Compound; Space group; System; Functional; Remark; Result; expt.
Sn2PtS6; P-3m1, trigonal; -; LDA; -; volume 19.8 Å³ per atom; -
HfZrO4; I4_1/a, tetragonal; -; PBE0@PBE; -; theoretical band gap 6.98 eV; -
Zr2GeSiO8; C2, monoclinic; -; PBEsol; -; formation energy -2.77 eV per atom; -
Li2TaNbO6; R-3; -1% uniaxial strain along [11-20]; PBEsol; -; "energy relative to the unstrained cell 0.857 meV/atom; uniaxial stress, positive in tension -2.212 GPa"; -
Sb4S3Te3; -; sheet, +2% biaxial strain in its plane; LAK; -; theoretical smallest direct gap 1.177 eV; -
Sn3SiC4; P-43m, cubic; -1.6% biaxial strain in the (001) plane; PBE+D3; -; electron effective mass 0.46 electron masses; -
Pb3Si; P-4m2, tetragonal; -; PBEsol; -; elastic Debye temperature 111.6 K; -
CuScO2; R3m; -; SevenNet-l3i5 (machine-learned potential); without LO-TO splitting; highest zone-center phonon 561 cm⁻¹; -
ZrI4; P2/c, monoclinic; at 6 GPa; r²SCAN+D3(BJ); -; "lattice constant a 6.704 Å; lattice constant b 7.746 Å; lattice constant c 6.669 Å; density 6.077 g/cm³; mean distance to the nearest neighbour 2.737 Å; mean distance from the I site to its first shell of neighbours 2.813 Å"; ZrI4 (phase not stated) at ambient pressure: density = 4.793 g/cm³
Y2FeIn; P6_3cm, hexagonal; -; PBE; -; formation energy -0.13 eV per atom; -
TiNbN2; Pmm2, orthorhombic; -; r2SCAN; -; formation energy -1.47 eV per atom; -
Ti2MnFe; P4/mmm; -; LDA; -; magnetic moment 0.11 μB per atom; -